Calculated properties

HSE gives B on N's site next to N on B's site in h-BN in P63/mmc (at the measured lattice, charge -1, spin 1/2, about C1 symmetry, nucleus: N with 3 B at 1.43 to 1.47 Å, 2.6 Å from the atom with the most spin) (remark: this charge is never the stable one) a p-orbital spin population in the atom's PAW sphere of -0.012 electrons.

rev-vdW-DF2 gives AlCl2 on AlCl/Rh(111) at a precoverage of 9.9 AlCl/nm² (1.01 nm² of surface per periodic cell) (remark: this method missed its lab check on clean surfaces; an adsorbed state may be short-lived) a formation energy relative to Al(s), HCl(g) and H2(g) of -2.53 eV.

DD-RSH-CAM predicts that a Pd_Ga center in ordered Ga0.75Al0.25P in P-43m (chemically ordered alloy) (remark: a charge may not be stable) has a lowest charge state that is stable of -3 e.

r2SCAN ΔSCF predicts that the (Ca_Hf–Si_Hf) defect complex in m-hafnium dioxide (charge -2, atom: O with 1 Si at 1.62 Å, 1 Hf at 2.01 Å and 1 Ca at 2.30 Å, 1.6 Å from the defect) (remark: such values missed their lab check) has an O 1s binding energy shift with respect to the corresponding site in the pristine bulk of 0.20 eV, an O 1s BE shift referenced to the mean over O sites in the pristine host of -0.04 eV, an O 1s initial-state CLS vs. the equivalent site in defect-free bulk of -0.36 eV and a screening contribution to the O 1s binding-energy shift with respect to the corresponding site in the pristine crystal of 0.56 eV.

LDA on r2SCAN+rVV10 geometries gives a free-standing (110) film of 6 cation layers cut from rutile (P42/mnm) TiO2 (2×1 cell, bare, doped with 2 Sm for Ti and 1 O vacancy per 38 Å² cell, dopants in the second cation layer) (remark: the same calculation in r2SCAN+rVV10 missed its lab check) an E_seg relative to the middle of the film (negative means favorable) of -0.299 eV per Sm.

HSE predicts that the (S_C–v_Si) defect complex in 4H-carborundum (at the h site of Si and the k site of C, spin moment 1 μB in charge state +1 and 2 μB in charge state 0) (remark: the spin is unsure; may be a broken-symmetry spin state; such values missed their lab check) has a Franck–Condon shift dFC in charge state +1, from the geometry of charge state 0 of 0.37 eV, a mean number of phonons emitted (Huang–Rhys factor) on relaxing in charge state +1 from the charge 0 geometry of 5.8, an effective vibrational energy ħΩ of the charge +1 state along the +1/0 configuration coordinate of 56 meV, a Franck–Condon shift dFC in charge state 0, from the geometry of charge state +1 of 0.29 eV, a mean number of phonons emitted (Huang–Rhys factor) on relaxing in charge state 0 from the charge +1 geometry of 4.6 and an effective vibrational energy ħΩ of the charge 0 state along the +1/0 configuration coordinate of 52 meV.

CCSD(T)//ωB97X-D3(BJ) predicts that the gas-phase protolysis MoOCl4 + CH3C(O)OH → MoO(CH3C(O)O)Cl3 + HCl (remark: the same calculation in ωB97M-V missed its lab check on activation energies; its basis overbinds saddles with such heavy atoms, so the barrier is probably too low) has a ΔH‡ (298 K, singlet path, vs. separated reactants) of -13.8 kJ mol⁻¹.

optB88-vdW on rev-vdW-DF2 geometries predicts that an ordered monolayer of the phosphonic acid C10H6F17O3P (R-PO(OH)2 → RPO3H* + H*, R = 1H,1H,2H,2H-perfluorodecyl, H* on a surface anion) on bare tetragonal SrTiO3(001), SrO-ended (Γ = 3.3 molecules nm⁻², 1/cell) (remark: this kind of calculation missed its lab check; such changes were mostly too negative; protons moved, so the layer isn't quite the equation's product; includes a rearrangement of the surface) has a work function shift relative to the uncoated surface, from the vacuum potential step in the absence of band bending of 3.06 eV.

r2SCAN+rVV10 predicts that one He atom on free-standing graphene with a divacancy rebuilt as three pentagons and three heptagons (at the transition state for permeation) has a sheet deformation energy of 0.53 eV and a net magnetic moment of 0.00 μ_B.

RPBE on rescaled r2SCAN geometries predicts that an extra C atom in amorphous Ta50Si20N30 (in one cell, at the highest saddle of the easiest endless path, with nearby atoms Ta 1.98, Si 1.99, Ta 2.05, Ta 2.23 Å away, without zero-point energy) (remark: not checked against measurements; for H in metallic glasses such barriers are mostly above the measured ones; a learned potential made the glass) has an activation energy of permeation per atom, from diamond of 1.87 eV and a diffusion energy barrier of 2.46 eV.

RPBE gives F at the Ir(111)/β-Si3N4(0001) coincidence interface (area per solute 1.60 nm², supercell with 25:3 surface cells, rotation angle 30°, in-plane strains in Si3N4 of 3.2% and 3.2%) (remark: the same calculation in r2SCAN missed its lab check; an idealized interface, with no sites tried inside the Si3N4; the fracture surfaces are metastable; includes a transfer of charge that parted faces wouldn't have) a change in Griffith work of interfacial separation per solute atom (Rice-Wang, negative if embrittling), solute on the Si3N4 fracture surface of -2.01 eV.

PBE0-D3(BJ)/SMD//B3LYP-D4 gives H2O2/F⁻-mediated oxidation of the Ge-Ge bond of Ge(OH)3-GeH3 (cluster model for Ge) in water (microsolvated by 3 additional waters, 1 M etchant with its components preassociated, oxidation via a stepwise route) (remark: this method missed its lab check) a Gibbs free energy of the reactant complex relative to the separated reactants at 25 °C of 7.1 kJ mol⁻¹, a Gibbs free energy of the first transition state (Ge-O bond formation and H transfer) relative to the separated reactants at 25 °C of 50.5 kJ mol⁻¹, a G(adduct intermediate) − G(separated reactants) at 25 °C of 49.4 kJ mol⁻¹, a relative Gibbs energy of TS2 at 25 °C (forming Ge–O, breaking Ge–Ge and O–O, 2 H transfers, separated reactants = 0) of 98.9 kJ mol⁻¹ and a ΔG of the product complex vs. separated reactants (25 °C) of -343.1 kJ mol⁻¹.

r²SCAN predicts that a Ga atom (bonded to 5 O; 3.81 Å from the defect) at an O vacancy (charge +2; the missing O was bonded to 1 In and 2 Ga; nearest metals Ga at 2.3 Å, Ga at 2.4 Å, In at 2.6 Å, Zn at 2.8 Å and Ga at 3.1 Å) in amorphous multicomponent oxide with In, Ga and Zn cations in a mole ratio of 2:3:1 (remark: not checked against measurements; a learned potential made the glass; includes a lasting rearrangement of the glass; without the cell's charged background, about 0.2 eV higher per unit of positive charge; with the core hole its sign may differ) has an initial-state ΔBE(Ga 1s) vs. the Ga mean in the defect-free film of 0.19 eV and a defect-induced initial-state shift in the Ga 1s binding energy of the same atom of -0.02 eV.

HSE predicts that the (Ca_Ga–Fe_Ga) defect complex in hexagonal gallium mononitride (charge +1, spin 5/2, about Cs symmetry, nucleus: Ca with 4 N at 2.20 to 2.31 Å, part of the defect, 3.2 Å from the atom with the most spin) (remark: the ground state is unsure; the isotropic part lacks core polarization) has a smallest-magnitude principal value of the ⁴³Ca hyperfine tensor of -1.54 MHz, a ⁴³Ca hyperfine tensor eigenvalue of intermediate absolute value of -2.31 MHz and a largest principal ⁴³Ca hyperfine interaction constant by absolute value of -5.96 MHz.

r²SCAN predicts that Nb on Ti's site in Ti2CN in I41/amd (an ordered alloy) has a QTAIM atomic charge q(Nb) of 1.95 e, a Nb site moment, m(Nb) of 0 μ_B, a trace of the relaxation volume tensor of 2.8 Å³, a minimum Nb-C distance of 2.13 Å and a minimum Nb-N distance of 2.16 Å.

HSE06 on r2SCAN geometries gives an O atom (bonded to 1 In and 3 Zn; 2.90 Å from the defect) at an O vacancy (charge 0; the missing O was bonded to 2 In and 2 Zn; nearest metals In at 1.5 Å, Zn at 2.0 Å, In at 2.5 Å, Zn at 2.5 Å and Zn at 3.3 Å) in amorphous In-Zn oxide (In:Zn = 1:5) (remark: such values missed their lab check; a learned potential made the glass; includes a lasting rearrangement of the glass) a ¹⁷O quadrupolar coupling constant C_Q of -3.22 MHz.